{"compound": "rhombohedral F", "space_group": "R-3m, #166", "method": "rVV10", "remark": "without LO-TO splitting", "highest phonon wavenumber at q = 0 (without LO–TO splitting) [cm⁻¹]": 932}
{"compound": "BaPtAl2", "space_group": "R3m", "method": "PET-OMat-S (machine-learned potential)", "volume per atom [Å^3/atom]": 25.8}
{"compound": "rhombohedral HgPb3STe3", "space_group": "R3m, #160", "method": "OFR2", "E_f [eV per atom]": -0.23}
{"compound": "hexagonal LuTaP2", "space_group": "P6_3/mmc, #194", "method": "HSE", "E_f [eV per atom]": -1.26}